[r2SCAN+rVV10] BiScTe (P4/nmm): mass density = 7.47 g/cm^3, ΔE vs. competing phases = 99 meV/atom, atomisation energy per atom = 3.98 eV atom⁻¹, electronic DOS g(E_F) = 0.52 per eV per atom
[r2SCAN] Sr5Ti8Sn3O24 (Pmm2): mass density = 4.98 g/cm^3, ΔE vs. competing phases = 38 meV/atom, atomisation energy per atom = 6.19 eV atom⁻¹